First-principles data

Calculations on an Os(Ga) center in IGZO (InGaZnO4) [P2/m] (Ga and Zn ordered in rows, charge +3, spin 1, about Cs symmetry, nucleus: Ga with 4 O at 1.83 to 1.93 Å, 3.28 Å from the atom with the most spin) with r2SCAN on HSE06 geometries yield a ⁶⁹Ga quadrupolar coupling constant CQ of 17.3 MHz and an integrated spin magnetization in the atom's Voronoi volume of 0.006 electrons.
With HSE06, we obtain for interstitial N in beta-Ga2O3 [C2/m] (charge +2, spin 1/2, about C1 symmetry, nucleus: Ga with 6 O at 1.91 to 2.17 Å, 3.28 Å from the atom with the most spin) a ⁶⁹Ga quadrupolar coupling constant CQ of 24.1 MHz, an EFG asymmetry parameter η of 0.56, an integrated spin magnetization in the atom's Voronoi volume of 0.007 electrons, a spin-up minus spin-down s occupation in the atom's PAW sphere of 0.002 electrons, a p-orbital spin population in the atom's PAW sphere of 0.003 electrons and an integrated d spin density inside the atomic PAW sphere of 0.002 electrons.
With DD-PBE0 on HSE06 geometries, we obtain for a Sb(Ga) center in wurtzite gallium nitride (charge +1, spin 1/2, about C3v symmetry, nucleus: Ga with 4 N at 1.93 to 1.97 Å, 5.16 Å from the atom with the most spin, mean of 3 alike) a ⁶⁹Ga quadrupolar coupling constant CQ of 15.9 MHz and an integrated spin magnetization in the atom's Voronoi volume of 0.005 electrons.